Calculated properties

Compound, Space group, Case, Functional, Remark, Result
RuCo2PtSi8, R3m, -2% biaxial strain in the (0001) plane, SevenNet-0 (machine-learned potential), -, strain energy per atom 3.468 meV atom⁻¹; mean in-plane stress σ_∥ (positive = tensile) -2.109 GPa
rock-salt TaC, Fm-3m, +3% uniaxial strain along [001], DFT-PBE, doubtful, strain energy per atom 21.33 meV atom⁻¹
orthorhombic TiSiO₄, Cmmm, +1.5% (010) biaxial strain, PET-MAD-S 1.6 (machine-learned potential), -, strain energy per atom 9.649 meV atom⁻¹; mean in-plane stress σ_∥ (positive = tensile) 11.00 GPa
NbV, Cmmm, -1.2% biaxial strain in the (010) plane, DFT-PBEsol, doubtful: the smearing may have much effect on the result, strain energy per atom 2.455 meV atom⁻¹